First-principles data

With HSE06, we obtain for Gd<sub>3</sub>ReO<sub>7</sub> in Cmcm a calculated energy gap of 1.63 eV.
With r2SCAN, we obtain for Mg<sub>7</sub>Rh in R-3m a calculated energy gap of 0.00 eV.
With HSE06, we obtain for SrMg<sub>3</sub>Si<sub>2</sub> in C2/m a calculated energy gap of 0.00 eV.
With HSE06, we obtain for LiZn(CO3)(OH) in Pmn21 a calculated energy gap of 5.93 eV.
Calculations on Sr<sub>3</sub>TbRhO<sub>6</sub> in R-3c with HSE06 (remark: 4f levels left out) yield a calculated energy gap of 4.04 eV.
With HSE06, we obtain for CuSbAsO<sub>6</sub> in C2/c a calculated energy gap of 3.60 eV.
With r²SCAN+rVV10, we obtain for Cu<sub>2</sub>PtBr<sub>6</sub> in R-3 a calculated energy gap of 0.79 eV.
Calculations on Ba2Cu(PO4)2 in C2/m with HSE06 yield a calculated energy gap of 4.16 eV.